Simulation summary

compound	system	method	remark	quadrupole coupling constant C_Q of ¹¹⁵In [MHz]	asymmetry parameter η of the electric field gradient tensor
amorphous InGaZnO4 (cooled at 270 K/ps)	In atom (bonded to 6 O; 3.68 Å from the defect) at an O vacancy holding one H (charge -1; as H on metal; the missing O was bonded to 1 In, 1 Ga and 2 Zn; nearest metals Zn at 1.7 Å, Zn at 1.8 Å, Ga at 1.8 Å, In at 2.6 Å and Zn at 3.3 Å)	r²SCAN	such values missed their lab check, which had only other elements; a learned potential made the glass; it may ionize in a larger cell; metals trap two of the electrons, and in HSE06 such forms are almost never as stable as charge +1	-124	0.71